Calculated properties

| Formula | Space group | System | Method | Remark | Result |
|---|---|---|---|---|---|
| InGaZnO4 (amorphous, low density, 4.75 g/cm³) | - | O atom (bonded to 1 In and 3 Zn at 1.83 to 2.43 Å), defect-free, melt-quenched sample 6 | HSE06 on r²SCAN geometries | such values missed their lab check; a learned potential made the glass | oxygen-17 quadrupolar coupling C_Q -3.58 MHz |
| AlCl3 adsorbed on unpassivated 4H-SiC(11-20) | - | adsorbed without dissociation, 0.93/nm² | rev-vdW-DF2//r²SCAN+rVV10 | the same calculation in r2SCAN+rVV10 missed its lab check | ΔE_ads relative to ½ Al2Cl6(g) -2.74 eV |
| amorphous InGaZnO_x (In/Ga/Zn molar ratio 2/3/1) | - | H atom (neighbours In at 1.98 Å (which has 5 O), In at 2.00 Å (5 O); nearest O at 2.46 and 2.60 Å) at an O vacancy holding one H (charge 0; as H on metal; the missing O was bonded to 1 In and 2 Ga; nearest metals Ga at 1.8 Å, Ga at 1.9 Å, In at 2.2 Å, Ga at 3.5 Å and Ga at 3.8 Å) | LAK on r²SCAN geometries | a learned potential made the glass; this form is never the stable one in HSE06 | s-like net spin within the atom's PAW radius 0.019 electrons |
| ScSi (scandium monosilicide) | Cmcm, #63 | silicon interstitial, lowest-energy non-dumbbell interstitial found, in an open site | PBEsol + dilute-defect thermodynamics with r²SCAN vibrations | not checked against measurements | log10 ceq (per lattice site) at 400 °C, stoichiometric composition -20.5; base-10 logarithm of the equilibrium number of defects per lattice site at 400 °C in off-stoichiometric material with 0.2 at.% excess scandium -33.9; base-10 logarithm of the equilibrium number of defects per lattice site at 400 °C in off-stoichiometric material with 0.2 at.% excess silicon -13.0 |
| reaction Al(N(CH3)2)(MeCp)* → Al(N(CH3)2)* + (MeCp)* on Al/Sc-terminated Al3Sc(111) | - | - | r²SCAN+rVV10//rev-vdW-DF2 | the same calculation in rev-vdW-DF2 missed its lab check; the surface itself rearranges | activation energy from the adsorbed reactant 0.36 eV |
| second saddle point on the path by which water, aided by H3PO4, cleaves the Si–O bond of the SiO2 model compound SiF3-OSiH3 in aqueous solution | - | 3 further explicit waters, etchant at 1 mol/L, associative path; at this point: H transfer | B3LYP-D4/C-PCM | - | Si–O_LG distance (LG: leaving group) 1.669 Å; magnitude of the imaginary wavenumber 235 cm^-1 |
| the reaction ZnCl2* → ZnCl* + Cl* on Co(0001) | - | - | optB88-vdW//rev-vdW-DF2 | the same calculation in rev-vdW-DF2 missed its lab check; the saddle is mainly another motion than the bond's breaking; further bonds break past the saddle | activation energy from the adsorbed reactant 0.02 eV; ETS relative to the gas-phase reactant -1.57 eV |
| m-hafnium oxide | - | fluorine at the oxygen position neighboring fluorine at the oxygen position, charge -1, spin 1/2, on the O site with 3 Hf at a mean 2.08 Å and the O site with 3 Hf at a mean 2.08 Å, about C1 symmetry, nucleus: Hf with 5 O at 2.05 to 2.60 Å and 1 F at 2.23 Å, with the most spin | r²SCAN on HSE06 geometries | hardly checked against measurements for such a metal; the orbital term is left out, and may be large; the isotropic part lacks core polarization | ¹⁷⁷Hf isotropic hyperfine parameter a_iso 148 MHz; dipolar ¹⁷⁷Hf hyperfine coupling constant T (A∥ = a_iso + 2T) -5.02 MHz |